Computed values

The (100) surface of RaAgSF (P4/nmm) (6.4 Å film) was studied in PET-MAD-S 1.6 (machine-learned potential), where its E_surf equals 0.59 J/m².